DFT results

Task: estimate the r2SCAN+rVV10 result for a free-standing (111) film of 4 cation layers cut from cubic P-43m HfO2 (bare, held to its symmetry) (remark: not checked against measurements; keeps its phase only while its symmetry is held; the k-mesh can miss a band edge).
Answer: electron affinity E_ea of the termination with the higher vacuum energy, using the bulk conduction band edge 2.82 eV and electron affinity from the bulk CBM at the surface with the lower vacuum level 2.77 eV

Q: What does r2SCAN+rVV10 give for a free-standing (-111) slab of monoclinic (P21/c) ZrO2 with 5 cation layers (1 × (2 N replacing 3 O) per surface in a 44 Å² cell) (remark: not checked against measurements; the k-mesh can miss a band edge)?
A: The electron affinity from the bulk CBM, averaged over both surfaces is 2.12 eV.

Q: What does HSE06 on r2SCAN+rVV10 geometries give for a free-standing (110) slab of monoclinic (P21/c) Hf0.5Zr0.5O2 with 8 cation layers (Hf and Zr ordered in alternating planes, 3 × (O → NH) per face per 38 Å² surface cell) (remark: not checked against measurements; sensitive to the arrangement of H; the k-mesh can miss a band edge)?
A: The electron affinity from the bulk CBM, averaged over both surfaces is 0.59 eV.